Simulation summary

| formula | space group | case | functional | remark | isotropic hyperfine coupling constant of ¹⁷⁷Hf [MHz] | ¹⁷⁷Hf anisotropic hyperfine parameter b (A∥ = a + 2b) [MHz] |
|---|---|---|---|---|---|---|
| hafnium oxide (HfO2) | Pca21 | Lu_Hf, charge 0, spin 1/2, about C1 symmetry, nucleus: Hf with 7 O at 2.03 to 2.21 Å, 2.18 Å from the atom with the most spin | DD-PBE0 on HSE06 geometries | a lower, rearranged state exists; the defect's images may have set the spin's place; the electron may be partly the host's own; the isotropic part lacks core polarization | -22.3 | 0.70 |
| HZO (HfZrO4) | Pc | (La_Zr–Y_Zr) defect complex, polar orthorhombic phase, Hf and Zr in alternate (001) planes, charge -1, spin 1/2, about C1 symmetry, nucleus: Hf with 7 O at 2.03 to 2.29 Å, 4.04 Å from the atom with the most spin | r²SCAN on HSE06 geometries | this charge is never the stable one; the isotropic part lacks core polarization | 16.5 | 4.82 |
| alpha-quartz germanium dioxide | P3121 | (Hf_Ge–N_O) defect complex, charge +1, spin 1, about C1 symmetry, nucleus: Hf with 4 O at 1.90 to 2.27 Å and 1 N at 2.35 Å, part of the defect, 2.35 Å from the atom with the most spin | PBEsol on HSE06 geometries | the isotropic part lacks core polarization | -13.2 | -0.30 |
| β-gallium oxide | - | (Ca_Ga–Hf_Ga) defect complex, charge +1, spin 1/2, on the Ga site with 6 O at a mean 2.00 Å and the Ga site with 6 O at a mean 2.00 Å, about C1 symmetry, nucleus: Hf with 6 O at 1.96 to 2.16 Å, part of the defect, 5.16 Å from the atom with the most spin | DD-PBE0 on HSE06 geometries | the isotropic part lacks core polarization | -0.01 | 0.02 |